Compound  Space group  System  Method  Remark  Result
amorphous InGaZnO4 (cooled at 270 K/ps)  -  O atom (bonded to 3 In and 1 Ga; 2.59 Å from the defect) at an O vacancy (charge 0; the missing O was bonded to 2 In, 1 Ga and 1 Zn; nearest metals Zn at 1.8 Å, In at 1.9 Å, In at 2.7 Å, Ga at 3.3 Å and Ga at 3.5 Å)  r2SCAN  such values missed their lab check; a learned potential made the glass; includes a lasting rearrangement of the glass  ¹⁷O NMR quadrupolar coupling parameter C_Q 2.61 MHz; quadrupolar asymmetry 0.68
gas-phase dissociative ionization e⁻ + CF3COMe → CF3C(O)CH2⁺ (rearranged) + H + 2 e⁻  -  parent molecule: 1,1,1-trifluoroacetone  CCSD(T)//ωB97X-D3(BJ)  -  thermochemical reaction threshold ΔE(0 K) 13.74 eV
aqueous cleavage of the Ge-H bond of GeH(GeH3)2-H (a cluster model of germanium) by HF with H3O⁺  -  3 further explicit waters, etchant at 1 mol/L, its parts already together, direct path with no adduct  ωB97M-V/SMD//B3LYP-D4  this method missed its lab check  electronic energy of the reactant complex relative to the isolated reactants -27.5 kJ mol⁻¹; electronic energy of the transition state relative to the separated reactants (Ge-F forms, Ge-H breaks and 3 H transfers) 80.2 kJ/mol; electronic energy of the post-reaction complex with respect to the separated reactants -27.2 kJ mol⁻¹
tetragonal BaTiO3  P4mm, tetragonal  zirconium substituting for titanium  r2SCAN  the perfect host is probably unstable at 0 K  closest zirconium–oxygen distance, charge state 0 2.04 Å; zirconium displacement from the lattice site in the 0 charge state 0.07 Å
an extra Cu atom in amorphous SiO2 with one OH group to six Si  -  charge 0, mean over cells' lowest sites  DD-PBE0 on r²SCAN geometries  not checked against measurements; the glass is a bond-switching model  incorporation energy relative to an isolated Cu atom -0.54 eV
amorphous Al2O3 with 7.2 OH per nm²  -  reaction O-H* + Ru(tmm)(CO)3 → O-Ru(CO)3(tmm·H)* (Ru(tmm)(CO)3 = tricarbonyl(trimethylenemethane)ruthenium) at a full inhibitor layer of acetylacetone (enol) (bound by Hacac + OH* → C5H7O2* + H2O; 3.6 per nm²), 1.11 nm² cell, gas at 10 Pa  transition-state theory on optB88-vdW//r²SCAN+rVV10  not checked against measurements; a higher saddle may lie on the way; a surface atom is drawn up, over an unknown barrier; an unconfirmed saddle; one patch of a glass that a learned potential made; the product can fall back, so it assumes a further step that takes 1 s; the slab has a lower form; with estimated vibrations  log10 of the net rate per site in s⁻¹ at 150 °C, ignoring competing reactions -30.1; log10 of the net rate per site in s⁻¹ at 250 °C, ignoring competing reactions -27.1; log10 of the net rate per site in s⁻¹ at 350 °C, ignoring competing reactions -25.0
Si(001)-2×1 with H termination  -  reaction GeCl2(g) + H* → GeHCl2* (insertion in a surface bond) at a surface Ge atom next to Ge, 2.36 nm² cell  HSE06-D3(BJ)//r²SCAN+rVV10  its k-points omit Γ, so the gap may be too wide  theoretical gap between the highest occupied and lowest unoccupied levels of the unreacted thin slab (surface states included) 2.42 eV; E_HOMO (slab, vs. vacuum, before reaction) -5.61 eV; vacuum-aligned lowest empty level of the slab before the surface reaction -3.19 eV; theoretical HOMO–LUMO gap of the thin slab at the TS (including surface states) 1.88 eV; theoretical band gap E_g of the thin slab with its surface states in the product-adsorbed configuration 2.42 eV
polar orthorhombic (Pca21) ZrO2 with Ba on 3.12% of the cation sites and compensating vacancies on 1.56% of the O sites  -  (001) film at -1% biaxial strain, one quasi-random Zr31BaO63 cell, uniform polarization reversal with the polar and spacer layers swapping roles  r2SCAN  not checked against measurements  energy barrier for polarization reversal 57.2 meV per formula unit; energy difference between the reversed and initial states at fixed dopant positions 31.3 meV per formula unit; switched charge density along c divided by two (P_s) 50.0 μC/cm2
the gas-phase dissociative ionization e⁻ + SiMe2Br2 → SiMeBr2⁺ + CH3 + 2 e⁻  -  -  r²SCAN-D4//ωB97X-D3(BJ)  not checked against measurements  thermochemical reaction threshold ΔE(0 K) 10.80 eV
c-BN  -  tin substituting for boron  DD-RSH-CAM  this method missed its lab check on levels  zero-phonon line for hole capture in charge state 0 6.35 eV; structural relaxation energy after a defect of charge 0 captures a hole 0.64 eV; average phonon energy for hole capture in charge state 0 117 meV; lower bound on the Huang–Rhys factor S for hole capture in charge state 0 5.5; classical hole capture barrier (q = 0) 12.65 eV; peak emission energy E_em for hole capture at charge 0 (if radiative) 5.70 eV
polar orthorhombic (Pca21) HfO2 with Er on 12.5% of the cation sites and compensating vacancies on 3.12% of the O sites  -  stress-free, one quasi-random Hf28Er4O62 cell, single domain, axis 1 the long one and 3 along the polarization as counted from fluorite  r²SCAN+rVV10  not checked against measurements  e33 -0.70 C m⁻²; e31 -0.07 C m⁻²; e32 -1.06 C m⁻²; e15 0.25 C m⁻²; e24 0.66 C m⁻²
gallium zinc oxide (amorphous, 1 Ga per 5 Zn)  -  Zn atom (neighbours O at 1.90, 1.92 and 1.94 Å; nearest metal Zn at 2.91 Å; 2.26 Å from the defect) at an O vacancy (charge +2; the missing O was bonded to 1 Ga and 3 Zn; nearest metals Zn at 2.3 Å, Zn at 2.4 Å, Ga at 2.7 Å, Zn at 2.7 Å and Zn at 3.2 Å)  r2SCAN  not checked against measurements; a learned potential made the glass; without the cell's charged background, about 0.2 eV higher per unit of positive charge; with the core hole its sign may differ  Zn 1s binding energy shift in the initial-state approximation, relative to the Zn mean in the pristine film 1.31 eV; initial-state Zn 1s core-level binding energy shift relative to the same atom in the defect-free structure 1.15 eV
gas-phase dissociative ionization e⁻ + dmamp → CH2NMe2⁺ + Me2CO + 2 e⁻  -  parent molecule: 1-dimethylamino-2-methyl-2-propoxyl radical  CCSD(T)//ωB97X-D3(BJ)  not checked against measurements  thermochemical reaction threshold ΔE(0 K) 5.18 eV
NiAl(110) (clean surface)  -  intact adsorbed H2Se, coverage 1.08 per nm²  r²SCAN on r²SCAN+rVV10 geometries  at best metastable, as a reacted form is lower  electron work function (EWF) with adsorbate 4.14 eV
monoclinic HfO2(-111) hydroxylated to 2.3 bridged and 2.3 terminal OH groups/nm²  -  surface Hf atom (bonded to 6 O, and to O of the adsorbate; 1.8 Å below the adsorbate-free surface's top heavy atom; one of 2 alike) beside reacted HCOOH (split into CHO2 (on Hf) and H (on O)), coverage 0.76 per nm²  r²SCAN+rVV10  other products may be lower  minimum Hf–O bond length 2.07 Å; longest Hf–O bond length 2.26 Å; d(Hf–O_ads) 2.22 Å
Cu2O(100) model of the Cu native oxide, with 5.6 bridging OH sites per nm²  -  reaction Ru(tmm)(CO)3 → Ru(tmm)(CO)2* + CO (Ru(tmm)(CO)3 = tricarbonyl(trimethylenemethane)ruthenium) at a full inhibitor layer of butanethiol (bound by BuSH + OH* → C4H9S* + H2O; 5.6 per nm²), less one molecule per cell,, 1.43 nm² cell, gas at 10 Pa  transition-state theory on HSE06-D3(BJ)//r²SCAN+rVV10  not checked against measurements; from a constrained structure, not a true saddle; the final products' energy is unknown; with estimated vibrations  log10 of the net rate per site in s⁻¹ at 150 °C, ignoring competing reactions -45.3; log10 of the net rate per site in s⁻¹ at 250 °C, ignoring competing reactions -36.9; log10 of the net rate per site in s⁻¹ at 350 °C, ignoring competing reactions -31.2